FePt5 (C2/m), +2% (100) biaxial strain by r2SCAN meta-GGA -> net magnetic moment 0.86 μB/atom